Computed values

We ran HSEsol on the (001) facet of TiNbSi4 (C2/m) (14.3 Å film) and found that its workfunction is 4.45 eV.

When the point defect v_Ta^0 in TiTaGe (P31m) (27-atom cell) is calculated with AM05, the density of states within about 0.4 eV of the Fermi energy is 0.624 states/eV per atom.

We ran MACE-MPA-0 (machine-learned potential) on CoPd2 (C2/m) and found that its volume is 14.2 Å3/atom.

We ran r²SCAN+rVV10 on TiFe7 (Im-3m) (remark: doubtful) and found that its density of states within about 0.4 eV of the Fermi energy is 0.727 states/eV per atom, its degree of spin polarisation around EF is -52.14 % and its largest local spin magnetic moment μ_spin is 2.654 μB.

We ran DD-r²SCANH on the point defect Sb_Se in ordered SrSe0.8Te0.2 (I4/m) (1 in 16) (remark: doubtful) and found that its theoretical widest band gap in the vicinity of the Fermi level is 1.598 eV.

We ran AK13 on a neutral S-on-Se antisite (next to 4 Hg) in Hg3Zn3S4Se2 (Pmm2) (24-atom cell) and found that its theoretical widest band gap in the vicinity of the Fermi level is 1.212 eV and its theoretical occupied-unoccupied gap is 1.212 eV.

We ran WC on the point defect Ga_Cu^0 in BaCu2GaSe4 (I-42m) (32-atom cell, from the pure elements) (remark: doubtful: it includes the strain energy of another functional's geometry) and found that its formation energy is -1.12 eV.

We ran DFT-LDA on the (100) surface of YNiP2 (I-4m2) (3.8 Å film) (remark: doubtful: it includes the strain energy of another functional's geometry) and found that its surface energy is 1.49 J m⁻².

We ran SevenNet-l3i5 (machine-learned potential) on a neutral Au-on-Ga antisite (site 2 of 3) in Ca4AuGa3 (Pmm2) (32-atom cell, from the pure elements) (remark: doubtful: it relaxed to a cell whose proportions differ from the given one's by over 8%) and found that its formation energy is -0.64 eV.

When CsNaPtAs2 (Cmcm) is calculated with HISS, the theoretical lowest direct bandgap is 1.854 eV.

We ran r²SCAN+rVV10 on NbCr2Se5S (Cm) and found that its magnetic moment per atom is 0.58 Bohr magnetons per atom.

When the point defect v_Co^0 in Co2AuS4 (I4_1/amd) (28-atom cell, from the pure elements) is calculated with optB88-vdW (remark: doubtful: it includes the strain energy of another functional's geometry), the formation energy is 3.09 eV.